Calculated properties

At the r²SCAN+rVV10 level, RuO4 adsorbed on amorphous TiO2 with 4.1 OH per nm² (1.46 nm² cell) (remark: one patch of a glass that a learned potential made) shows a shortest distance from the molecule's O to the surface's Ti of 2.46 Å and a net Bader charge of the adsorbed molecule of -0.05 e. At the r²SCAN+rVV10 level, RuO4 adsorbed on TiN(111) capped with a complete NH layer in place of the next N layer (surface cell area 0.93 nm²) (remark: a structure isn't fully relaxed; includes a rearrangement of the surface) shows a shortest distance from the molecule's O to the surface's Ti of 1.92 Å, a shortest distance from the molecule's O to the surface's H of 2.17 Å, an elongation of the molecule's most stretched Ru-O bond on adsorption of 11 % and a net Bader charge of the adsorbed molecule of -1.43 e. At the r²SCAN+rVV10 level, tricarbonyl(trimethylenemethane)ruthenium adsorbed on bare TiSi₂(001) in the C54 phase (surface cell area 1.57 nm²) (remark: the slab has a lower form) shows a shortest distance from the molecule's O to the surface's Ti of 1.90 Å, a shortest distance from the molecule's C to the surface's Si of 1.90 Å, a shortest distance from the molecule's Ru to the surface's Si of 2.44 Å, an elongation of the molecule's most stretched C-O bond on adsorption of 20 % and a net Bader charge of the adsorbed molecule of -3.59 e.